First-principles data

crystal; space group; system; functional; remark; result
TaNbWC3; I4mm; -; DFT (LDA); -; "unit-cell edge length a 3.097 Å; cell length c 13.11 Å; crystal density 13.04 g/cm3; mean NN distance 2.167 Å; minimum interatomic distance 2.144 Å"
ThPTe; P4/nmm; -; DFT (r2SCAN); -; electronic DOS in a window of about ±0.4 eV centered on the Fermi energy 0.235 states/eV per atom
ordered CdS₀.₄Se₀.₄Te₀.₂; I4̄m2; -; PBE+D3; doubtful; hole eff. mass (directional harmonic avg.) 0.206 m₀
(110) Co₂Cu₂Al surface; Imm2; d_slab = 4.1 Å; DFT (r2SCAN); -; calculated electronic band gap 0.00 eV
(001) CrB-type calcium monosilicide surface; Cmcm; d_slab = 9.7 Å; DFT (PBEsol); -; work function Φ 3.46 eV
(112̄0) ordered InP₀.₅Sb₀.₅ surface; P3m1; d_slab = 4.4 Å; PW91; -; IP 5.15 eV
SrCl2; -; (010) film, about 13 Å thick, with I for the outermost Cl; DFT (PBE); -; IP 6.73 eV
ordered Cd₀.₅Zn₀.₅Te; P3m1; Cu substitutional on Zn (site 3 of 3), substituted fraction x = 1/9; DFT (r2SCAN); doubtful; "total spin moment per cell 0.343 Bohr magnetons; max. atomic spin moment m_s 0.079 Bohr magnetons"